First-principles data

formula	space group	system	method	remark	result
hafnon (HfSiO4)	-	Ni incorporated on the Hf sublattice (Ni_Hf), in its lowest form at each charge	DFT (r2SCAN)	the supercell may bias an open shell's anisotropy; not checked against measurements	change in formation energy per unit tensile biaxial strain in the (001) plane for charge state -1 with the Fermi level at the valence band maximum 89 meV/%; lowest slope of formation energy vs. tensile strain among defect orientations, uniaxial stress along [100], charge -1, Fermi level at the valence band maximum 24 meV/%; maximum strain derivative of the defect formation energy over orientations, uniaxial tension along [100], charge state -1, Fermi level at the VBM 61 meV/%
amorphous In-Ga-Zn oxide (In:Ga:Zn = 1:4:1)	-	O atom (bonded to 2 Ga and 1 Zn; 3.19 Å from the defect) at an O vacancy holding one H (charge -1; as H on metal; the missing O was bonded to 3 Ga and 1 Zn; nearest metals Ga at 1.5 Å, Ga at 1.8 Å, Zn at 2.2 Å, Ga at 2.4 Å and Zn at 3.4 Å)	DFT (r2SCAN)	such values missed their lab check; a learned potential made the glass; it may ionize in a larger cell; metals trap two of the electrons, and in HSE06 such forms are almost never as stable as charge +1	oxygen-17 quadrupolar coupling C_Q 4.07 MHz; quadrupolar asymmetry 0.56
amorphous indium gallium zinc oxide with an atomic ratio of In:Ga:Zn = 5:1:6	-	Zn atom (neighbours O at 1.91, 1.91 and 2.15 Å; nearest metal Ga at 2.78 Å; 1.67 Å from the defect) at an O vacancy holding one H (charge 0; as H on metal; the missing O was bonded to 1 In, 1 Ga and 1 Zn; nearest metals Zn at 1.7 Å, Ga at 1.8 Å, In at 2.3 Å, Zn at 3.4 Å and Zn at 3.5 Å)	DFT (r2SCAN)	not checked against measurements; a learned potential made the glass; it may ionize in a larger cell; the isotropic part lacks core polarization; this form is never the stable one in HSE06	isotropic ⁶⁷Zn hyperfine coupling constant 119 MHz; smallest-magnitude principal component of the zinc-67 hyperfine interaction 108 MHz; ⁶⁷Zn HFC tensor principal value of intermediate magnitude 113 MHz; zinc-67 principal hyperfine parameter A of largest magnitude 136 MHz
elementary step *SiH2Cl2 → *SiH2Cl + *Cl on Si-terminated C54-TiSi2(111) in the presence of 3.7 preadsorbed N(CH3)2 per nm²	-	1.36 nm² cell	harmonic transition-state theory on r2SCAN+rVV10//rev-vdW-DF2	the same calculation in rev-vdW-DF2 missed its lab check on clean surfaces' barriers; the layer rearranges into a higher form than its reference, and a lower one may exist; any barrier to entering the layer is left out	log10(s_r) at 300 °C, with s_r the reactive sticking coefficient without blocking by the layer -11.0
a single Ni adatom at a B step (with a triangular microfacet) of Al(111)	-	-	transition-state theory on PBEsol with r2SCAN+rVV10's prefactor	the same calculation in r2SCAN+rVV10 missed its lab check on barriers; the adatom is metastable, as it's lower once it enters or rearranges the surface	single-path hop rate of a step-attached adatom along the step foot at 25 °C 1900 s⁻¹; single-path hop rate of a step-attached adatom along the step foot at 100 °C 140000 s⁻¹; single-path hop rate of a step-attached adatom along the step foot at 250 °C 1.9e+07 s⁻¹; single-path hop rate of a step-attached adatom along the step foot at 400 °C 2.9e+08 s⁻¹
non-crystalline SrTiO3	-	reaction Ti-O + HF → Ti-F + H-O of one molecule with one Ti-O bond, at one 1.8 Å bond picked as typical, with the attacked Ti bonded to 4 O, and the leaving O to 1 Ti and 3 Sr at angles of 109°, 114° and 124° to the bond, in the product	r2SCAN+rVV10	a learned potential made the glass; other bonds change too; the molecule falls apart with no barrier; the attacked bond doesn't fully break	leaving-group distance d(Ti–O_lg) at the attacked Ti 2.00 Å; Ti–F distance (attacked atom to the molecule's F) 1.99 Å; F(molecule)–H(transferred) distance 3.37 Å; d(O_leaving–H_transferred) 0.98 Å
protolytic elimination of H2 from SiH2I2 + CH3SH to form SiHI2SCH3 in the gas phase	-	-	transition-state theory with Eckart tunneling on ωB97M-V//ωB97X-D3(BJ)	this method missed its lab check on rates	common logarithm of the high-pressure limiting rate coefficient in cm³ molecule⁻¹ s⁻¹ at 100 °C -38.2; common logarithm of the high-pressure limiting rate coefficient in cm³ molecule⁻¹ s⁻¹ at 200 °C -33.3; common logarithm of the high-pressure limiting rate coefficient in cm³ molecule⁻¹ s⁻¹ at 300 °C -30.1; common logarithm of the high-pressure limiting rate coefficient in cm³ molecule⁻¹ s⁻¹ at 400 °C -27.7
Si3Ge:Cd (P-4m2, [Cd] = 7.5×10²⁰ cm⁻³, 2.08% of Si sites)	-	ordered alloy, periodic array of neutral dopants, site beside 2 Si and 2 Ge, at the undoped r2SCAN lattice, site symmetry mm2, no spin-orbit coupling	HSE06 on r2SCAN geometries	not checked against measurements; another form is close in energy, and other methods may prefer it	energy of the lowest VBM-derived level in the doped crystal relative to the undoped VBM -0.662 eV; spectral weight of the lowest sublevel of the split valence band edge 12 %; valence band edge shift due to doping (second split component from the bottom) -0.524 eV; spectral weight of the second-lowest sublevel of the split valence band edge 16 %; shift of the third-lowest valence-band-edge sublevel upon doping 0.347 eV; spectral weight of the third-lowest level of the split top of the valence band 37 %
fluorinated bixbyite In2O3(111) with 3.4 bridging F per nm²	-	recoil ejection of InF from the surface, kick along the outward normal to the group InF as a whole with ligands that it shared with its neighbours, which has 3 In-O, 2 In-F and 2 F-In bonds to the surface and whose In lies 1.50 Å below the highest atom, 1.78 nm² cell at 0 K, one trajectory after a recoil of 12.94 eV, the departing fragment being the kicked atoms with any ligands that hung on them, less any that have broken away	r2SCAN molecular dynamics	-	E_⊥ of the departing fragment at 139.3 fs 1.22 eV; E_⊥ of the departing fragment at 178.28 fs 1.13 eV; E_⊥ of the departing fragment at 226.28 fs 0.59 eV; E_⊥ of the departing fragment at 289.28 fs 0.37 eV
Nb4N3	I4/mmm, no. 139	interstitial O atom (O_i), O takes a site of N and pushes that atom out, under 1 bar each of H2O and H2, if no compound forms	r2SCAN+rVV10 on rescaled r2SCAN geometries	not checked against measurements; the lowest interstitial has a host atom off its site, which may take a high barrier to reach; in the undisturbed crystal it would dissolve less, bind to vacancies more strongly and perhaps move faster; beyond the dilute limit, so only a formal value	log10 of the equilibrium concentration of dissolved O in atoms per host atom at 100 °C 4.6; log10 of the equilibrium concentration of dissolved O in atoms per host atom at 400 °C 1.7; log10 of the equilibrium concentration of dissolved O in atoms per host atom at 800 °C 0.6
amorphous In-Ga-Zn oxide (In:Ga:Zn = 1:3:6)	-	Zn atom (bonded to 4 O; 3.19 Å from the defect) at interstitial H (charge +1; as a hydroxyl; nearest metals Ga at 2.4 Å, Ga at 2.5 Å, Zn at 2.6 Å, Zn at 2.7 Å and Ga at 2.9 Å)	LAK on r2SCAN geometries	such values missed their lab check; a learned potential made the glass	⁶⁷Zn quadrupole coupling constant (C_Q) 18.9 MHz
beta-Ga2O3	C2/m	Sn on Ga's site next to Zn on Ga's site, charge +1, spin 1/2, on the Ga site with 4 O at a mean 1.84 Å and the Ga site with 6 O at a mean 2.00 Å, about Cs symmetry, nucleus: O with 2 Ga at 1.80 to 1.88 Å and 1 Zn at 1.87 Å, 2.99 Å from the atom with the most spin, mean of 2 alike	r2SCAN on HSE06 geometries	-	C_Q(¹⁷O) 6.11 MHz; spin density integrated over the atom's Voronoi cell 0.042 electrons
ferroelectric o-phase (Pca21) HfO2 (001) layer between two grounded Mo (110) contacts	-	8 cation planes thick, bcc Mo strained to fit the film, abrupt single-domain model, polarization counted from cubic fluorite, with 1/2 N added for each outermost cation at its top interface, polarized away from the top interface	RPBE on r2SCAN+rVV10 geometries	not checked against measurements; includes any change in the interface's reconstruction	excess-N formation energy E_f relative to the stoichiometric interface (μ_N from N2 at 0 K, uncorrected) -1.38 eV per N added
bare NiAl(110)	-	ordered monolayer of the alcohol C18H38O (R-OH → RO* + ½ H2, R = octadecyl), 4.33 molecules per nm², 1 per cell	rev-vdW-DF2	not checked against measurements	reaction energy per molecule relative to the uncoated surface and gas-phase molecules (negative = favorable) -2.44 eV; reaction energy per unit area relative to the uncoated surface and gas-phase molecules (negative = favorable) -10.6 eV/nm²; work function of the bare surface 4.90 eV
InP	-	vacancy-Sn pair (V_In–Sn_In), in its lowest form at each charge	DFT (r2SCAN)	-	lowest principal elastic dipole moment at charge -1 and E_F = E_v (positive sign: defect expands the lattice) -10.3 eV; median eigenvalue of P_ij for q = -1 and E_F = E_v (positive = lattice expansion) -6.5 eV; highest principal component of the elastic dipole tensor, P_max (charge state -1, Fermi level at the valence band maximum, positive for expansion of the host) -5.7 eV
(0001) surface of β-Si3N4 with NH2 and NH coverages of 6.0 and 6.0 nm⁻²	-	F atom (in C5H4F3O2, which has no bond to the surface; bonded to C; one of 3 alike) of reacted trifluoroacetylacetone (enol) (split into C5H4F3O2 (with no bond to the surface) and H (on N)), coverage 0.67 per nm²	PBEsol ΔSCF on r2SCAN+rVV10 geometries	its lab check passed, but had no case like this; other products may be lower	E_B(F 1s) (adsorbate-free surface E_vac = 0, calibrated to one experimental line) 691.79 eV
gas-phase abstraction Ru(cod)(CO)3 + Cl → Ru(cyclo[CH2CH2CHCHCH2CHCHCH])(CO)3 + HCl	-	cod: 1,5-cyclooctadiene	ωB97X-D3(BJ)	-	entropy change of the reaction at 298 K and 1 bar 30.7 J/(mol K); ZPE correction to ΔH_rxn -18.5 kJ mol⁻¹
amorphous In-Ga-O with In:Ga = 2:1	-	Ga atom (neighbours O at 1.82, 1.83, 1.83 and 1.94 Å; nearest metal Ga at 3.00 Å; 3.17 Å from the defect) at interstitial H (charge +1; as a hydroxyl; nearest metals In at 2.5 Å, In at 2.6 Å, In at 2.7 Å, In at 2.7 Å and Ga at 3.2 Å)	r2SCAN ΔSCF	not checked against measurements; a learned potential made the glass; without the cell's charged background, about 0.2 eV higher per unit of positive charge	Ga 2p binding energy relative to the average for gallium in the defect-free film 0.35 eV
c-BN	-	vacancy-Si pair (V_B–Si_B), charge -1, spin 1/2, about Cs symmetry, nucleus: N with 3 B at 1.52 Å, with the most spin	DD-PBE0 on HSE06 geometries	-	a_iso(¹⁴N) 54.0 MHz; axial part b of the ¹⁴N hyperfine interaction (A∥ = a_iso + 2b) 37.5 MHz; ¹⁴N quadrupole coupling constant e²qQ/h 2.84 MHz; spin density integrated over the atom's Voronoi cell 0.703 electrons
alpha-quartz SiO2	P3221, no. 154	Sn-Ge pair (Sn_Si–Ge_Si), charge -1, spin 1/2, about C1 symmetry, nucleus: O with 1 Si at 1.59 Å and 1 Sn at 1.97 Å, 1.97 Å from the atom with the most spin	DD-PBE0 on HSE06 geometries	a lower, rearranged state exists	isotropic ¹⁷O hyperfine constant A_iso -37.1 MHz; anisotropic ¹⁷O hyperfine coupling constant b (A∥ = a + 2b) -5.47 MHz; C_Q(¹⁷O) -4.69 MHz; spin density integrated over the atom's Voronoi cell 0.033 electrons
reaction MoH2(EtCp)2* → MoH2(cyclo[C(CHCH3)CHCHCHCH])(EtCp)* + H* on Mo(110) precovered with 9.1 O per nm²	-	1.75 nm² cell	rev-vdW-DF2	this method missed its lab check on clean surfaces' barriers; an adsorbate's ring lies on the surface, and has nearly left its metal	barrier height from the adsorbed reactant to the transition state 0.38 eV
amorphous indium gallium zinc oxide with an atomic ratio of In:Ga:Zn = 2:1:2	-	Zn atom (bonded to 4 O; 2.32 Å from the defect) at an O vacancy (charge 0; the missing O was bonded to 1 In and 3 Zn; nearest metals Zn at 1.5 Å, In at 1.9 Å, Zn at 2.3 Å, Zn at 2.5 Å and Zn at 3.7 Å)	DFT (r2SCAN)	such values missed their lab check; a learned potential made the glass	⁶⁷Zn quadrupole coupling constant (C_Q) -21.5 MHz; quadrupolar asymmetry 0.72
CH3CH2CCH adsorbed on the Co/Si termination of CoSi2(110)	-	-	detailed balance with unit sticking on rev-vdW-DF2	this method missed its lab check on binding energies	base-10 logarithm of the desorption rate constant in s⁻¹ at 200 °C -8.7; base-10 logarithm of the desorption rate constant in s⁻¹ at 300 °C -4.0; base-10 logarithm of the desorption rate constant in s⁻¹ at 400 °C -0.7
ordered Hf0.5Zr0.5O2	Pc, no. 7	H-W pair (H_i–W_Hf), net spin 2 μB at charge -1 and 1 μB at charge -2, in a metastable form at charge -2	DFT (r2SCAN)	the host also self-traps holes; such energies were too low in their lab check	vertical transition energy for radiative hole capture, initial charge state -2 2.78 eV